- LuIrSn (P-62m): r2SCAN shear modulus G 50.7 GPa, Young's modulus 135 GPa, Poisson's coefficient ν 0.33, D$_{calc}$ 13.3 g/cc, bulk modulus (K) 133 GPa, universal anisotropy index A^U 1.0
- CaP$_3$O$_9$ (C222$_1$): r2SCAN depth of the other spin channel's band edge below the valence band maximum 0.05 eV, spin splitting between the conduction band edges 6.33 eV